First-principles data

## Zn$_2$SnSiN$_4$ (I-4)
HSE06 hybrid DFT results
theoretical minimum direct band gap: 2.849 eV